Pd4Sr2As3 (I-4m2)
functional: PET-OMAD-S (machine-learned potential)
modulus of rigidity (Hill average): 31.46 GPa
Young's modulus E in the Hill approximation: 84.76 GPa
single-crystal elastic constant C11: 135.8 GPa
single-crystal elastic constant C12: 58.60 GPa
single-crystal elastic constant C13: 73.74 GPa
single-crystal elastic constant C33: 152.4 GPa

K3PdH5 (P4/mbm), neutral Pd vacancy, 36-atom cell
functional: HSE06 hybrid DFT
maximum host-atom displacement Δr_max: 1.860 Å

TiZrTe6 (P-1)
functional: MGGAC
density of states within about 0.4 eV of the Fermi energy: 0.252 states/eV per atom

CdPb2SeTe2 (C2/m), V(Cd)^{×} defect (next to 6 Te), 36 atoms per supercell
functional: r2SCAN meta-GGA
mean outward displacement of first-shell atoms from the defect site: 0.069 Å

2H-TaSe2 (P63/mmc), Cu substituting for Ta, 1 in 8
functional: PBEsol+SOC
density of states within about 0.4 eV of the Fermi energy: 0.519 states/eV per atom

AlGaIn4Sb6 (Pmm2), Cd(In) defect (site 2 of 4), 1 in every 8 substituted
functional: DFT-LDA
remark: doubtful: it includes the strain energy of another functional's geometry
substitutional energy: 0.04 eV

Ta3Zr3SiGe2 (P-6)
functional: HSE06 hybrid DFT
average volume per atom: 18.2 Å3/atom

NbMo2ReS8 (Pmm2), Se substituting for S (next to 1 Mo and 2 Re), 1 in 16
functional: rVV10
remark: doubtful: the cell isn't fully relaxed
density of states within about 0.4 eV of the Fermi energy: 0.421 states/eV per atom

Tl3AgTe2 (P2_1/c), Pb(Tl) defect (12-fold site), 1 in every 12 substituted
functional: HSE06 hybrid DFT
substitutional energy: 0.78 eV

CuAg2Mg, thin (100)-oriented layer, ~10 Å slab cut parallel to the {110} planes of the tetragonal parent structure
functional: mBEEF
density of states within about 0.2 eV of the Fermi energy: 0.332 states/eV per atom

GaCu2Y2(110) surface (Cmmm), film thickness 11.6 Å
functional: r2SCAN meta-GGA
computed band gap: 0.00 eV

LaCuPdSb2 (Cmme), Bi substituting for Sb (4-fold site), 1 in 12
functional: r2SCAN+SOC
remark: doubtful: it includes the strain energy of another functional's geometry
substitutional energy: 0.45 eV

TiZr5C6(100) surface (C2/m), film thickness 6.9 Å
functional: r2SCAN+SOC
density of states within about 0.2 eV of the Fermi energy: 0.152 states/eV per atom

TiMo5IrAg (Pmm2), neutral Mo vacancy (site 1 of 3), 32-atom cell
functional: DFT (PBEsol)
density of states within about 0.4 eV of the Fermi energy: 0.993 states/eV per atom

InZnBa2(110) surface (Fm-3m), film thickness 8.7 Å
functional: HSE06 hybrid DFT
workfunction: 2.74 eV

Zr4Ti3SnO16 (Pmm2)
functional: r2SCAN meta-GGA
average volume per atom: 11.9 Å3/atom

copper aluminum ditelluride (CuAlTe2), 2D form
functional: DFT-LDA
electron affinity (EA): 3.69 eV

TiNbMoAl (P4mm)
functional: r2SCAN meta-GGA
density of states within about 0.4 eV of the Fermi energy: 0.528 states/eV per atom

cadmium telluride (CdTe) (Pnma), (001) facet, film thickness 15.3 Å
functional: sX-LDA
electron affinity (EA): 4.25 eV
measured: CdTe (cubic, F-43m): electron affinity = 4.28 eV

TiHfAsP (P-3m1)
functional: DFT (PBEsol)
average volume per atom: 17.0 Å3/atom

CuSr2(100) surface (I4/mmm), film thickness 9.5 Å
functional: HISS
remark: doubtful: it includes the strain energy of another functional's geometry
surface energy: 0.55 J/m²

Si6C (R3m), Ge(C) defect (site 1 of 2), 1 in every 8 substituted
functional: SevenNet-l3i5 (machine-learned potential)
substitutional energy: -1.35 eV

Ti4Ni2O (Fd-3m), Fe substituting for Ni, 1 in 8
functional: DFT (PBEsol)
density of states within about 0.4 eV of the Fermi energy: 1.016 states/eV per atom
spin polarization near EF: 1.40 %
total magnetic moment per cell: 0.958 μ_B
max. atomic spin moment ms: 0.115 μ_B

Ti2NbSi2C5 (P3m1), V(C)^{×} defect (next to 3 Nb and 1 Si), 30-atom supercell, elemental reference states
functional: SG4
remark: doubtful: it includes the strain energy of another functional's geometry
formation energy: 0.70 eV

InTlAg2S4 (I-4)
functional: PET-MAD-S 1.6 (machine-learned potential)
K0: 53 GPa

InNa3P2O8 (C2/m), Se(O) defect (site 3 of 3), 1 in every 24 substituted
functional: HISS
computed widest gap in the density of states around EF: 5.451 eV
computed occupied-unoccupied gap: 5.451 eV

Zn4Mg2S5Te (P3), In(Mg) defect (4-fold site), 1 in every 6 substituted
functional: r2SCAN meta-GGA
length of lattice vector a: 6.903 Å
unit cell dimension c: 6.495 Å
average nearest-neighbor distance at the 4-coordinate dopant site: 2.657 Å
relative change in volume per atom: 1.699 %

SnAg3La4(100) surface (I4/mmm), film thickness 13.5 Å
functional: DFT-LDA
remark: doubtful: it includes the strain energy of another functional's geometry
surface energy: 0.89 J/m²

Li4Tl2Al2Se5S3 (P1)
functional: SevenNet-0 (machine-learned potential)
average volume per atom: 24.5 Å3/atom

SrCuTaS4 (P21/m)
functional: DFT (PBEsol)
computed band gap: 1.94 eV

IrBa2O4(001) surface (I4/mmm), film thickness 6.6 Å
functional: DFT (PBEsol)
workfunction: 2.01 eV

Mo4WNb2 (R3m), Ta(Nb) defect (site 1 of 2), 1 in every 8 substituted
functional: AM05
density of states within about 0.4 eV of the Fermi energy: 0.509 states/eV per atom